Simulation summary

Formula; Method; Remark; Result
Cu self-adatom on Cu(100) with 25 at.% Mg in the outermost layer; r2SCAN+rVV10; "not checked against measurements; the adatom is metastable, as it's lower once it enters or rearranges the surface; the added element's arrangement is assumed"; "lowest hopping diffusion barrier 0.601 eV; Ea for exchange with a surface atom 0.396 eV"
isolated Co adatom on H-covered Ru(0001) (1 ML H, fcc sites); r2SCAN+rVV10; this method missed its lab check on barriers; lowest hopping diffusion barrier 0.407 eV